Relaxed structures from a DFT study of cyclo[C(CHCH2)CHCHCHCH] adsorbed on Al-terminated NiAl(100)

They can include metastable forms and reference structures, such as a clean host or a free molecule. Learned potentials proposed many of the starting structures, and made any amorphous part.

A slab (Al48C7H7Ni36), relaxed in rev-vdW-DF2 with the first 48 atoms held:
98
Lattice="10.3862 0 0 -3.9947 9.5872 0 0 0 25" pbc="T T F"
Al 1.997 0.4 6
Al 5.992 1.198 6
Al -0.399 1.997 6
Al 3.595 2.796 6
Al 7.59 3.595 6
Al 1.198 4.394 6
Al 5.193 5.193 6
Al -1.198 5.992 6
Al 2.796 6.791 6
Al 6.791 7.59 6
Al 0.399 8.389 6
Al 4.394 9.188 6
Ni 0 0 7.44
Ni 3.995 0.799 7.44
Ni 7.989 1.598 7.44
Ni 1.598 2.397 7.44
Ni 5.593 3.196 7.44
Ni -0.799 3.995 7.44
Ni 3.196 4.794 7.44
Ni 7.19 5.593 7.44
Ni 0.799 6.392 7.44
Ni 4.794 7.19 7.44
Ni -1.598 7.989 7.44
Ni 2.397 8.788 7.44
Al 1.997 0.4 8.881
Al 5.992 1.198 8.881
Al -0.399 1.997 8.881
Al 3.595 2.796 8.881
Al 7.59 3.595 8.881
Al 1.198 4.394 8.881
Al 5.193 5.193 8.881
Al -1.198 5.992 8.881
Al 2.796 6.791 8.881
Al 6.791 7.59 8.881
Al 0.399 8.389 8.881
Al 4.394 9.188 8.881
Ni 0 0 10.321
Ni 3.995 0.799 10.321
Ni 7.989 1.598 10.321
Ni 1.598 2.397 10.321
Ni 5.593 3.196 10.321
Ni -0.799 3.995 10.321
Ni 3.196 4.794 10.321
Ni 7.19 5.593 10.321
Ni 0.799 6.392 10.321
Ni 4.794 7.19 10.321
Ni -1.598 7.989 10.321
Ni 2.397 8.788 10.321
Al 5.972 1.183 11.739
Al 7.59 3.612 11.733
Al -1.211 5.984 11.718
Al 0.413 8.408 11.737
Al 1.982 0.421 11.78
Al -0.385 1.964 11.762
Al 3.578 2.822 11.777
Al 1.223 4.377 11.774
Al 5.172 5.218 11.794
Al 2.843 6.798 11.797
Al 6.754 7.581 11.793
Al 4.417 9.157 11.789
Ni 7.949 1.594 13.11
Ni 5.613 3.189 13.14
Ni 0.805 6.394 13.095
Ni -1.602 7.998 13.119
Ni 3.952 0.831 13.239
Ni -0.772 3.961 13.155
Ni 2.425 8.77 13.248
Ni 1.586 2.4 13.326
Ni 3.157 4.857 13.332
Ni 7.167 5.61 13.264
Ni -3.95 9.525 13.315
Ni 4.814 7.196 13.461
Al 7.597 3.565 14.534
Al -1.169 5.946 14.466
Al 0.374 8.411 14.516
Al 5.99 1.208 14.556
Al -0.478 1.992 14.566
Al 3.648 2.831 14.597
Al 5.211 5.131 14.645
Al 4.392 9.26 14.636
Al 2.019 0.446 14.748
Al 1.157 4.386 14.732
Al 2.701 6.827 14.799
Al 6.955 7.557 14.793
C 0.742 5.351 16.521
C 1.496 6.728 16.512
C 0.366 7.799 16.46
C -0.732 5.73 16.551
C -0.936 7.132 16.616
C -2.245 7.83 16.637
C -2.163 9.363 16.66
H -1.501 5.029 16.89
H 0.881 0.193 17.035
H 0.501 8.701 17.073
H 2.629 0.152 17.326
H 1.028 4.722 17.38
H 2.104 6.851 17.425
H -2.891 7.389 17.416

A slab (Al48C7H7Ni36), relaxed in rev-vdW-DF2 with the first 48 atoms held:
98
Lattice="10.3862 0 0 -3.9947 9.5872 0 0 0 25" pbc="T T F"
Al 1.997 0.4 6
Al 5.992 1.198 6
Al -0.399 1.997 6
Al 3.595 2.796 6
Al 7.59 3.595 6
Al 1.198 4.394 6
Al 5.193 5.193 6
Al -1.198 5.992 6
Al 2.796 6.791 6
Al 6.791 7.59 6
Al 0.399 8.389 6
Al 4.394 9.188 6
Ni 0 0 7.44
Ni 3.995 0.799 7.44
Ni 7.989 1.598 7.44
Ni 1.598 2.397 7.44
Ni 5.593 3.196 7.44
Ni -0.799 3.995 7.44
Ni 3.196 4.794 7.44
Ni 7.19 5.593 7.44
Ni 0.799 6.392 7.44
Ni 4.794 7.19 7.44
Ni -1.598 7.989 7.44
Ni 2.397 8.788 7.44
Al 1.997 0.4 8.881
Al 5.992 1.198 8.881
Al -0.399 1.997 8.881
Al 3.595 2.796 8.881
Al 7.59 3.595 8.881
Al 1.198 4.394 8.881
Al 5.193 5.193 8.881
Al -1.198 5.992 8.881
Al 2.796 6.791 8.881
Al 6.791 7.59 8.881
Al 0.399 8.389 8.881
Al 4.394 9.188 8.881
Ni 0 0 10.321
Ni 3.995 0.799 10.321
Ni 7.989 1.598 10.321
Ni 1.598 2.397 10.321
Ni 5.593 3.196 10.321
Ni -0.799 3.995 10.321
Ni 3.196 4.794 10.321
Ni 7.19 5.593 10.321
Ni 0.799 6.392 10.321
Ni 4.794 7.19 10.321
Ni -1.598 7.989 10.321
Ni 2.397 8.788 10.321
Al 5.991 1.198 11.741
Al -1.203 6.004 11.746
Al 2.804 6.787 11.724
Al 1.965 0.432 11.794
Al -0.401 1.996 11.796
Al 3.59 2.78 11.77
Al 7.626 3.57 11.766
Al 1.192 4.398 11.752
Al 5.187 5.177 11.753
Al 6.804 7.606 11.778
Al 0.378 8.395 11.756
Al 4.411 9.184 11.763
Ni 7.184 5.551 13.136
Ni 5.646 3.159 13.225
Ni 3.169 4.774 13.189
Ni 0.805 6.396 13.198
Ni 4.813 7.181 13.244
Ni 2.39 8.786 13.169
Ni 3.989 0.78 13.26
Ni 7.977 1.523 13.282
Ni 1.558 2.508 13.295
Ni -0.724 4.041 13.287
Ni -1.609 8.077 13.291
Ni 6.338 9.57 13.333
Al -1.249 6.033 14.517
Al 2.822 6.76 14.484
Al 1.965 0.492 14.627
Al 5.972 1.182 14.583
Al -0.431 2.014 14.631
Al 3.616 2.823 14.581
Al 7.639 3.599 14.588
Al 5.218 5.146 14.572
Al 6.798 7.523 14.62
Al 0.424 8.358 14.629
Al 4.331 9.112 14.694
Al 1.221 4.494 14.79
C 2.6 6.385 16.637
C 1.105 8.481 16.621
C 1.545 5.304 16.685
C 2.409 7.775 16.683
C 3.499 8.801 16.696
C 5.434 0.321 16.855
C 6.803 0.487 16.931
H 3.623 6.054 16.862
H 0.58 5.696 17.048
H 4.694 1.091 17.076
H 7.312 1.424 17.161
H 0.291 8.053 17.226
H 4.398 8.586 17.289
H 1.863 4.507 17.377

A slab (Al48C7H7Ni36), relaxed in rev-vdW-DF2 with the first 48 atoms held:
98
Lattice="10.3862 0 0 -3.9947 9.5872 0 0 0 25" pbc="T T F"
Al 1.997 0.4 6
Al 5.992 1.198 6
Al -0.399 1.997 6
Al 3.595 2.796 6
Al 7.59 3.595 6
Al 1.198 4.394 6
Al 5.193 5.193 6
Al -1.198 5.992 6
Al 2.796 6.791 6
Al 6.791 7.59 6
Al 0.399 8.389 6
Al 4.394 9.188 6
Ni 0 0 7.44
Ni 3.995 0.799 7.44
Ni 7.989 1.598 7.44
Ni 1.598 2.397 7.44
Ni 5.593 3.196 7.44
Ni -0.799 3.995 7.44
Ni 3.196 4.794 7.44
Ni 7.19 5.593 7.44
Ni 0.799 6.392 7.44
Ni 4.794 7.19 7.44
Ni -1.598 7.989 7.44
Ni 2.397 8.788 7.44
Al 1.997 0.4 8.881
Al 5.992 1.198 8.881
Al -0.399 1.997 8.881
Al 3.595 2.796 8.881
Al 7.59 3.595 8.881
Al 1.198 4.394 8.881
Al 5.193 5.193 8.881
Al -1.198 5.992 8.881
Al 2.796 6.791 8.881
Al 6.791 7.59 8.881
Al 0.399 8.389 8.881
Al 4.394 9.188 8.881
Ni 0 0 10.321
Ni 3.995 0.799 10.321
Ni 7.989 1.598 10.321
Ni 1.598 2.397 10.321
Ni 5.593 3.196 10.321
Ni -0.799 3.995 10.321
Ni 3.196 4.794 10.321
Ni 7.19 5.593 10.321
Ni 0.799 6.392 10.321
Ni 4.794 7.19 10.321
Ni -1.598 7.989 10.321
Ni 2.397 8.788 10.321
Al 6.007 1.205 11.733
Al 7.588 3.58 11.719
Al -1.186 6.012 11.736
Al 0.393 8.364 11.739
Al 1.96 0.409 11.789
Al -0.394 1.96 11.793
Al 3.558 2.797 11.762
Al 1.225 4.388 11.78
Al 5.167 5.209 11.774
Al 2.826 6.785 11.776
Al 6.78 7.636 11.797
Al 4.425 9.178 11.794
Ni 4.006 0.76 13.11
Ni -0.789 3.994 13.119
Ni 7.19 5.6 13.095
Ni 2.383 8.804 13.14
Ni 5.551 3.207 13.156
Ni 0.844 6.365 13.239
Ni -1.626 8.008 13.248
Ni 8.014 1.583 13.264
Ni 1.523 2.414 13.315
Ni 3.203 4.784 13.326
Ni 4.867 7.18 13.331
Ni -0.003 0.022 13.461
Al 5.961 1.193 14.534
Al 7.536 3.605 14.466
Al -1.169 5.977 14.516
Al 2.065 0.426 14.636
Al 3.621 2.722 14.567
Al 2.808 6.853 14.597
Al 0.409 8.39 14.557
Al 4.33 9.181 14.646
Al 1.233 4.432 14.748
Al 5.201 5.152 14.731
Al -0.494 2.136 14.794
Al 6.861 7.516 14.798
C 6.252 5.14 16.52
C -1.731 5.734 16.461
C 7.232 6.365 16.512
C -0.698 3.337 16.638
C 7.168 3.925 16.551
C 8.541 4.276 16.617
C 0.686 4.002 16.66
H 6.816 2.946 16.89
H 1.435 3.285 17.035
H -0.949 6.206 17.073
H 0.726 4.883 17.326
H -0.855 2.572 17.418
H 5.56 5.162 17.379
H 7.111 6.975 17.424

A slab (Al48C7H7Ni36), relaxed in rev-vdW-DF2 with the first 48 atoms held:
98
Lattice="10.3862 0 0 -3.9947 9.5872 0 0 0 25" pbc="T T F"
Al 1.997 0.4 6
Al 5.992 1.198 6
Al -0.399 1.997 6
Al 3.595 2.796 6
Al 7.59 3.595 6
Al 1.198 4.394 6
Al 5.193 5.193 6
Al -1.198 5.992 6
Al 2.796 6.791 6
Al 6.791 7.59 6
Al 0.399 8.389 6
Al 4.394 9.188 6
Ni 0 0 7.44
Ni 3.995 0.799 7.44
Ni 7.989 1.598 7.44
Ni 1.598 2.397 7.44
Ni 5.593 3.196 7.44
Ni -0.799 3.995 7.44
Ni 3.196 4.794 7.44
Ni 7.19 5.593 7.44
Ni 0.799 6.392 7.44
Ni 4.794 7.19 7.44
Ni -1.598 7.989 7.44
Ni 2.397 8.788 7.44
Al 1.997 0.4 8.881
Al 5.992 1.198 8.881
Al -0.399 1.997 8.881
Al 3.595 2.796 8.881
Al 7.59 3.595 8.881
Al 1.198 4.394 8.881
Al 5.193 5.193 8.881
Al -1.198 5.992 8.881
Al 2.796 6.791 8.881
Al 6.791 7.59 8.881
Al 0.399 8.389 8.881
Al 4.394 9.188 8.881
Ni 0 0 10.321
Ni 3.995 0.799 10.321
Ni 7.989 1.598 10.321
Ni 1.598 2.397 10.321
Ni 5.593 3.196 10.321
Ni -0.799 3.995 10.321
Ni 3.196 4.794 10.321
Ni 7.19 5.593 10.321
Ni 0.799 6.392 10.321
Ni 4.794 7.19 10.321
Ni -1.598 7.989 10.321
Ni 2.397 8.788 10.321
Al -0.399 2.018 11.736
Al 2.8 6.791 11.732
Al 4.39 9.178 11.738
Al 2.018 0.403 11.775
Al 5.971 1.219 11.771
Al 3.605 2.77 11.774
Al 7.577 3.62 11.783
Al 1.203 4.385 11.754
Al 5.207 5.186 11.786
Al -1.238 5.99 11.769
Al 6.813 7.583 11.778
Al 0.396 8.389 11.763
Ni 0.003 0.048 13.131
Ni 7.993 1.596 13.127
Ni -0.77 4.005 13.246
Ni 3.21 4.772 13.22
Ni 0.768 6.378 13.174
Ni 4.817 7.176 13.203
Ni 2.389 8.807 13.241
Ni 4.01 0.72 13.295
Ni 1.558 2.401 13.261
Ni 5.586 3.25 13.326
Ni -1.561 7.993 13.306
Ni 7.116 5.597 13.399
Al 2.817 6.808 14.477
Al 4.419 9.214 14.545
Al 1.959 0.406 14.632
Al 6.039 1.214 14.605
Al -0.444 1.984 14.597
Al 3.578 2.731 14.552
Al 7.623 3.544 14.611
Al 1.229 4.422 14.631
Al -1.219 5.973 14.601
Al 6.762 7.683 14.606
Al 0.462 8.322 14.694
Al 5.111 5.226 14.813
C 1.108 5.108 16.626
C 3.199 6.612 16.639
C 4.285 5.564 16.698
C 1.81 6.415 16.678
C 0.78 7.504 16.688
C -0.317 5.436 16.871
C -0.491 6.804 16.93
H 3.523 7.638 16.851
H 3.899 4.601 17.071
H -1.082 4.693 17.096
H 1.542 4.294 17.226
H -1.43 7.31 17.16
H 0.992 8.394 17.294
H 5.077 5.898 17.389
